According to PET-OMat-S (machine-learned potential), the CeCoSb$_2$ (101) surface (#129) (7.8 Å thick layer) has an E$_{surf}$ of 0.67 J/m^2. According to PET-OMat-S (machine-learned potential), MoSi$_3$C$_4$ (#8) has a Voigt–Reuss–Hill shear modulus of 100.9 GPa, an E$_{Hill}$ of 258.7 GPa, a Voigt-Reuss-Hill Poisson ratio ν$_{VRH}$ of 0.282, a speed of sound (longitudinal, polycrystalline) of 8.840 km/s, a transverse wave speed c$_T$ in a polycrystalline solid of 4.870 km/s and a θ$_D$ from the mean sound velocity of 723.6 K. At the MACE-MPA-0 (machine-learned potential) level, a lithium substitutional on aluminum in chalcopyrite AgAlTe$_2$ (1/8 substitution) shows a ΔE$_{sub}$ of 0.01 eV. According to PBEsol, BaIrP (#198) has a density of states within about 0.4 eV of the Fermi energy of 0.306 states/eV per atom.